We ran r²SCAN+rVV10 on the reaction O-H* + MoCl5 → O-MoCl4* + HCl at a full inhibitor layer of butylphosphonic acid (bound by BuPO3H2 + OH* → PC4H10O3* + H2O; 0.7 per nm²) on model SiOCH: methylated a-SiO2, 2.8 Si-CH3 nm⁻², 1.4 OH nm⁻² (1.45 nm² surface unit cell) (remark: not checked against measurements; one patch of a glass that a learned potential made; the slab may have a lower form) and found that its saddle-point energy relative to the isolated reactants is 1.61 eV, its activation barrier from the adsorbed state is 3.03 eV, its increase in TS energy caused by the inhibitor, relative to the uninhibited surface, each at its best site is 1.76 eV, its E(adsorbed products) − E(separated reactants) is 0.61 eV and its overall reaction energy, separated reactants to separated products is 0.94 eV.